Computed values

[r2SCAN+rVV10] unsupported 6-cation-layer (010) slab cleaved from ferroelectric o-Hf₀.₅Zr₀.₅O₂ (Pca21), P ∥ c, alternating Hf/Zr planes, ε_biaxial = -3%, clean (remark: not checked against measurements; it may have no barrier to the lower form; only metastable): surface excess stress parallel to the cell edge of length 4.91 Å (positive values indicate tension) = 4.46 N/m, surface stress in the in-plane direction orthogonal to the 4.91 Å edge of the surface cell (positive values tensile) = 6.55 N/m, absolute off-diagonal component of the surface stress tensor, with one axis along the 4.91 Å cell edge = 4.72 N/m